DFT results

At the GGA-PBEsol level, PbSSeSn (space group No. 123) shows a ΔEf of -0.49 eV/atom.

According to MACE-MPA-0 (machine-learned potential), Hf₃N₈Si₃ (space group No. 146) has a ΔEf of -1.18 eV/atom.

At the r²SCAN level, ordered Ta₀.₅Nb₀.₅N (space group No. 174) shows a ΔEf of -1.38 eV/atom.

At the MS2 level, FeMn₂ (space group No. 164) (remark: doubtful: it includes the strain energy of another functional's geometry) shows a ΔEf of 0.30 eV/atom.

At the DFT-LDA level, TiMoCr2C2 (space group P4mm) (remark: doubtful: it includes the strain energy of another functional's geometry) shows a ΔEf of -0.35 eV/atom.

According to GGA-PBE, ZnSnO3 (space group C2/m) (remark: doubtful: it includes the strain energy of another functional's geometry) has a ΔEf of -1.31 eV/atom.

According to PET-OMAD-S (machine-learned potential), SeTl (space group No. 140) has a ΔEf of -0.24 eV/atom. Measurements on SeTl (tetragonal, I4/mcm) find a formation enthalpy of -61.1 kJ/mol (298 K).

At the MS2 level, In₃N₆Sc₂Y (space group No. 12) (remark: doubtful: it includes the strain energy of another functional's geometry) shows a ΔEf of -0.85 eV/atom.

At the r²SCAN level, CoMnCSe (space group Pmn21) (remark: doubtful: it includes the strain energy of another functional's geometry) shows a ΔEf of 0.11 eV/atom.

At the MACE-MPA-0+D3(BJ) (machine-learned potential) level, rutile GeO2 (space group P42/mnm) shows a ΔEf of -1.89 eV/atom. When GeO2 (P42/mnm) is measured, the formation enthalpy is -580.2 kJ/mol (crII, 298.15 K).

At the MACE-MPA-0 (machine-learned potential) level, TiTa (space group I41/amd) shows a ΔEf of 0.07 eV/atom.

At the SevenNet-0 (machine-learned potential) level, LaO₃Y (space group No. 156) shows a ΔEf of -3.47 eV/atom.